Simulation summary

| Crystal | System | Functional | Remark | Result |
|---|---|---|---|---|
| CH₂OH* → CHOH* + H* on Mo(110) | - | r2SCAN+rVV10//rev-vdW-DF2 | not checked against measurements | reaction energy with each species adsorbed separately -0.25 eV |
| CH₂NH₂(ads) → CH₂(ads) + NH₂(ads) on Ru(10-15) | - | optB88-vdW//rev-vdW-DF2 | not checked against measurements | reaction energy with each species adsorbed separately -0.52 eV |
| Si(100)(2×1)-F, one F atop each dimer atom | etch step (*Si)SiF3 + *Si-F → *Si + *Si + SiF4(g) (SiF4 leaving, with a neighbour's F; once the site has reacted with 2 F2), 1.18 nm² supercell | RPBE//r2SCAN+rVV10 | r2SCAN+rVV10 missed its lab check on desorption | energy change of reaction through to fully separated products -0.42 eV; energy change on desorption of the gaseous product -0.27 eV |
| α-cristobalite SiO2(101) with 4.9 Cl per nm² | reaction Cl* + SiMe3(NMe2) → NMe2* + SiMe3Cl (SiMe3(NMe2) = (dimethylamino)trimethylsilane), 1.63 nm² cell | optB88-vdW//r2SCAN+rVV10 | not checked against measurements | ΔE_rxn (separated reactants → adsorbed products) -0.76 eV; ΔE, separated reactants → separated products -0.40 eV; overall reaction energy, separated reactants to separated products (annealed surface) -0.52 eV; gaseous product desorption energy 0.36 eV |
| Ti(NH₂)Cl* → Ti(NH₂)* + Cl* on N/Ti-terminated TiN(100) | - | optB88-vdW//rev-vdW-DF2 | this method puts whole depositions too far uphill | reaction energy with each species adsorbed separately 1.58 eV |
| clean platinum (111) surface | reaction EtOH → C2H5O* + H* (by C-H scission; EtOH = ethanol), surface cell area 1.07 nm² | RPBE//r2SCAN+rVV10 | not checked against measurements; its electronic state is in doubt | ΔEr for forming the adsorbed products from the non-interacting reactants, with the surface annealed 0.01 eV |
| bare W(110) | reaction CF3C2H4SH → C3H4F3S* + H* (by S-H scission), 1.13 nm² cell | optB88-vdW//r2SCAN+rVV10 | not checked against measurements | ΔE_rxn (separated reactants → adsorbed products) -3.04 eV |
| HCN* -> CN* + H* on IrSi(011) with Si termination, in the b < a < c setting | - | optB88-vdW//rev-vdW-DF2 | not checked against measurements | reaction energy with each species adsorbed separately 0.04 eV |
| amorphous Si3N4 with 4.3 NH2 and 4.3 NH per nm² | reaction N-H* + Hf(OtBu)4 → N-Hf(OtBu)3* + tBuOH (Hf(OtBu)4 = tetrakis(tert-butoxo)hafnium) at a full inhibitor layer of butanal (bound by butanal → C4H8O*; 0.9 per nm²), 1.16 nm² cell | rev-vdW-DF2//r2SCAN+rVV10 | not checked against measurements; its edge-sharing tetrahedra may be unusually reactive; one patch of a glass that a learned potential made; the slab has a lower form | ΔE_rxn (separated reactants → adsorbed products) -0.94 eV |
| reaction Ti(N(CH3)2)2Cl* + AlH(CH3)2Cl* → Ti(N(CH3)2)2(CH3)Cl* + AlH(CH3)Cl* on Al-terminated Al3Ti(110) | - | RPBE//rev-vdW-DF2 | this method puts whole depositions too far uphill | reaction energy with each species adsorbed separately 0.18 eV |
| Cl-terminated Si₀.₅Ge₀.₅(100)-(2×1) with one Cl per dimer atom | etch step (*Ge)SiCl3 + *Ge-Cl → *Ge-*Ge + SiCl4(g), where the two that stay were already bonded before the step (SiCl4 leaving, with a neighbour's Cl; once the site has reacted with 2 HCl), Si site, reactant r(Si-Cl) = 2.03, 2.03, 2.04 Å and r(Si-Ge) = 2.43 Å, rupture of the 2.43 Å bond, A_cell = 1.22 nm² | rev-vdW-DF2//r2SCAN+rVV10 | not checked against measurements; includes the strain of a crowded layer; one random arrangement of the alloy | reaction energy (to the separated products, at the best site found) 0.33 eV |
| the reaction SiH2N(CH3)2* → SiHN(CH3)2* + H* on Si-terminated PtSi(011) (axes b < a < c) | - | optB88-vdW//rev-vdW-DF2 | not checked against measurements | reaction energy with each species adsorbed separately -0.25 eV |